Simulation summary

Crystal & Space group & Method & Volume [Å³ per atom] \\
\hline
MoAsP & C2/m & PBEsol & 15.6 \\